Computed values

Zn4SSe2Te in I-42m / PBEsol / computed bandgap 1.3 eV
barium lead sulfide (BaPbS2) in Pm / HSEsol / computed bandgap 1.7 eV
anatase TiO2, under +4.5% shear between [100] and [001] / GFN1-xTB (tight binding) / computed bandgap 1.7 eV [measured: unstrained TiO2 (anatase, I41/amd): band gap = 3.2 eV (bulk value)]
Ba3MgO4 in Pm-3m / r2SCANh / computed bandgap 1.8 eV
Pb2Ge3C in Cm, at 2 GPa / rMS-RPBEl / computed bandgap 0.0 eV
KCuI2 in I-42d / HSE06 / computed bandgap 2.8 eV
strontium manganese antimonide (SrMn2Sb2) in P-3m1, (0001) biaxial strain, ε = +1% / HISS (remark: not the ground state; doubtful: it relaxed to a cell whose proportions differ from the given one's by over 8%) / computed bandgap 0.4 eV
intermetallic CaCd3Al in I4mm, at 2 GPa / TASK / computed bandgap 0.0 eV
intermetallic Ta6NiPt3 in Amm2, (100) biaxial strain, ε = -1.5% / HSE12s / computed bandgap 0.0 eV
InCdGaF6 in P312, +1.2% biaxial strain in the (0001) plane / GW (G0W0 from HSE06) / computed bandgap 5.8 eV
yttrium molybdenum germanide (YMoGe) in P4/nmm / HISS / computed bandgap 0.0 eV
SrPd2Al in Pmmn / N12 / computed bandgap 0.0 eV